PBE run on Ge₄Ni₃Pt (space group R3) (remark: doubtful: it includes the strain energy of another functional's geometry) finished: enthalpy of formation = -0.15 eV/atom
LDA run on tungsten disulphide (space group P6₃/mmc), +2% strain along [11-20], no Poisson relaxation finished: lowest optical-branch frequency at the BZ center (negative for an imaginary mode) = 30.61 cm⁻¹